DFT results

Within r²SCAN, ordered Ge₀.₅SiSn₀.₅C (P3m1, no. 156) (remark: doubtful) is found to have an electronic DOS in a window of about ±0.4 eV centered on the Fermi energy of 0.107 states/eV per atom. A 2D sheet of C₂AsPTe was studied in PBE, where its electronic DOS in a window of about ±0.4 eV centered on the Fermi energy equals 0.228 states/eV per atom. Within PBEsol, Au substituting for Cu in cubic perovskite potassium copper fluoride (14.3% Au doping) is found to have an electronic DOS in a window of about ±0.4 eV centered on the Fermi energy of 0.310 states/eV per atom. Within PBEsol, ZrNb₅CN₅ (P3m1, no. 156) is found to have an electronic DOS in a window of about ±0.4 eV centered on the Fermi energy of 0.287 states/eV per atom. Cl substituting for C in rock-salt TaC (Fm-3m) (1 in 16) was studied in r²SCAN, where its electronic DOS in a window of about ±0.4 eV centered on the Fermi energy equals 0.282 states/eV per atom. Within PBEsol, WRe₂O₉ (P4/mmm, no. 123) is found to have an electronic DOS in a window of about ±0.4 eV centered on the Fermi energy of 0.157 states/eV per atom. Within TPSS, TiZrCN (R3m, no. 160) is found to have an electronic DOS in a window of about ±0.4 eV centered on the Fermi energy of 0.297 states/eV per atom. Within PBE, dinickel boride (I4/mcm, no. 140) is found to have an electronic DOS in a window of about ±0.4 eV centered on the Fermi energy of 0.618 states/eV per atom.